PW91 gives SiC3 [Imm2] (+3% uniaxial strain along [100]) a calculated band gap Eg of 0.80 eV.